the gas-phase reaction GaCl2(NC4H8) → GaCl2 + NC4H8 (NC4H8: pyrrolidino) was studied in a collision-limit estimate on PBE0-D3(BJ) (remark: not checked against measurements), where its maximum possible log10 k∞ at 200 °C, k∞ in s⁻¹ equals -12.0, its maximum possible log10 k∞ at 300 °C, k∞ in s⁻¹ equals -6.4 and its maximum possible log10 k∞ at 400 °C, k∞ in s⁻¹ equals -2.5.

Within a collision-limit estimate on r2SCAN-D4//PBE0-D3(BJ), the gas-phase reaction InF2(OH) → InF(OH) + F (remark: not checked against measurements) is found to have a maximum possible log10 k∞ at 200 °C, k∞ in s⁻¹ of -30.1, a maximum possible log10 k∞ at 300 °C, k∞ in s⁻¹ of -21.9 and a maximum possible log10 k∞ at 400 °C, k∞ in s⁻¹ of -16.1.

Within a collision-limit estimate on r2SCAN-D4//PBE0-D3(BJ), the gas-phase reaction Ag(tfac) → Ag + tfac (tfac: trifluoroacetylacetonato) (remark: not checked against measurements) is found to have a maximum possible log10 k∞ at 200 °C, k∞ in s⁻¹ of -10.6, a maximum possible log10 k∞ at 300 °C, k∞ in s⁻¹ of -5.8 and a maximum possible log10 k∞ at 400 °C, k∞ in s⁻¹ of -2.4.

Within a collision-limit estimate on PBE0-D3(BJ), the gas-phase reaction ZnH(SMe) → ZnH + SMe (remark: not checked against measurements) is found to have a maximum possible log10 k∞ at 200 °C, k∞ in s⁻¹ of -18.1, a maximum possible log10 k∞ at 300 °C, k∞ in s⁻¹ of -12.0 and a maximum possible log10 k∞ at 400 °C, k∞ in s⁻¹ of -7.7.

Within a collision-limit estimate on PBE0-D3(BJ), the gas-phase reaction ZnHI → ZnH + I (remark: not checked against measurements) is found to have a maximum possible log10 k∞ at 200 °C, k∞ in s⁻¹ of -20.2, a maximum possible log10 k∞ at 300 °C, k∞ in s⁻¹ of -13.9 and a maximum possible log10 k∞ at 400 °C, k∞ in s⁻¹ of -9.5.

Within a collision-limit estimate on CCSD(T)//PBE0-D3(BJ), the gas-phase reaction GaMe2(acac) → GaMe(acac) + Me (acac: acetylacetonato) (remark: not checked against measurements) is found to have a maximum possible log10 k∞ at 200 °C, k∞ in s⁻¹ of -18.2, a maximum possible log10 k∞ at 300 °C, k∞ in s⁻¹ of -11.8 and a maximum possible log10 k∞ at 400 °C, k∞ in s⁻¹ of -7.3.

Within a collision-limit estimate on PBE0-D3(BJ), the gas-phase reaction SiMe3(hmds) → SiMe3 + hmds (hmds: bis(trimethylsilyl)amido) (remark: not checked against measurements) is found to have a maximum possible log10 k∞ at 200 °C, k∞ in s⁻¹ of -25.9, a maximum possible log10 k∞ at 300 °C, k∞ in s⁻¹ of -17.6 and a maximum possible log10 k∞ at 400 °C, k∞ in s⁻¹ of -11.7.

Within a collision-limit estimate on ωB97M-V//PBE0-D3(BJ), the gas-phase reaction Ca(NH2)2 → Ca(NH2) + NH2 (remark: not checked against measurements) is found to have a maximum possible log10 k∞ at 200 °C, k∞ in s⁻¹ of -19.4, a maximum possible log10 k∞ at 300 °C, k∞ in s⁻¹ of -13.1 and a maximum possible log10 k∞ at 400 °C, k∞ in s⁻¹ of -8.7.

the gas-phase reaction SnH2(NMe2)2 → SnH2(NMe2) + NMe2 was studied in a collision-limit estimate on PBE0-D3(BJ) (remark: not checked against measurements), where its maximum possible log10 k∞ at 200 °C, k∞ in s⁻¹ equals -4.8, its maximum possible log10 k∞ at 300 °C, k∞ in s⁻¹ equals -0.4 and its maximum possible log10 k∞ at 400 °C, k∞ in s⁻¹ equals 2.6.

the gas-phase reaction BHI2 → BI2 + H was studied in a collision-limit estimate on r2SCAN-D4//PBE0-D3(BJ) (remark: not checked against measurements), where its maximum possible log10 k∞ at 200 °C, k∞ in s⁻¹ equals -27.4, its maximum possible log10 k∞ at 300 °C, k∞ in s⁻¹ equals -19.7 and its maximum possible log10 k∞ at 400 °C, k∞ in s⁻¹ equals -14.3.

Within a collision-limit estimate on ωB97M-V//PBE0-D3(BJ), the gas-phase reaction MoO2(OMe)2 → MoO2(OMe) + OMe (remark: not checked against measurements) is found to have a maximum possible log10 k∞ at 200 °C, k∞ in s⁻¹ of -23.7, a maximum possible log10 k∞ at 300 °C, k∞ in s⁻¹ of -16.2 and a maximum possible log10 k∞ at 400 °C, k∞ in s⁻¹ of -10.9.

the gas-phase reaction SiCl3(OtBu) → SiCl3 + OtBu was studied in a collision-limit estimate on ωB97M(2)//PBE0-D3(BJ) (remark: not checked against measurements), where its maximum possible log10 k∞ at 200 °C, k∞ in s⁻¹ equals -35.6, its maximum possible log10 k∞ at 300 °C, k∞ in s⁻¹ equals -25.9 and its maximum possible log10 k∞ at 400 °C, k∞ in s⁻¹ equals -19.1.

Within a collision-limit estimate on ωB97M-V//PBE0-D3(BJ), the gas-phase reaction Bi(NEt2)3 → Bi(NEt2)2 + NEt2 (remark: not checked against measurements) is found to have a maximum possible log10 k∞ at 200 °C, k∞ in s⁻¹ of 0.8, a maximum possible log10 k∞ at 300 °C, k∞ in s⁻¹ of 4.3 and a maximum possible log10 k∞ at 400 °C, k∞ in s⁻¹ of 6.7.

Within a collision-limit estimate on CCSD(T)//PBE0-D3(BJ), the gas-phase reaction Hf(CF3)(OMe)3 → Hf(CF3)(OMe)2 + OMe (remark: not checked against measurements; a species has a lower, rearranged form) is found to have a maximum possible log10 k∞ at 200 °C, k∞ in s⁻¹ of -38.8, a maximum possible log10 k∞ at 300 °C, k∞ in s⁻¹ of -28.5 and a maximum possible log10 k∞ at 400 °C, k∞ in s⁻¹ of -21.2.

the gas-phase reaction TaEt → Ta + Et was studied in a collision-limit estimate on r2SCAN-D4//PBE0-D3(BJ) (remark: not checked against measurements; spin-orbit coupling is treated only roughly), where its maximum possible log10 k∞ at 200 °C, k∞ in s⁻¹ equals -6.5, its maximum possible log10 k∞ at 300 °C, k∞ in s⁻¹ equals -2.6 and its maximum possible log10 k∞ at 400 °C, k∞ in s⁻¹ equals 0.1.

the gas-phase reaction Al(CF3)3 → Al(CF3)2 + CF3 was studied in a collision-limit estimate on CCSD(T)//PBE0-D3(BJ) (remark: not checked against measurements), where its maximum possible log10 k∞ at 200 °C, k∞ in s⁻¹ equals -14.9, its maximum possible log10 k∞ at 300 °C, k∞ in s⁻¹ equals -8.9 and its maximum possible log10 k∞ at 400 °C, k∞ in s⁻¹ equals -4.6.